DFT results

Q: What does FDTD give for cubic perovskite SrVO3 (wavelength: 1064, diameter: 100, height: 30)?
A: The absorption efficiency at 1064 nm is 0.32, the wavelength of the disc's resonance is 1414 nm and the disc's absorption efficiency at its resonance is 4.96.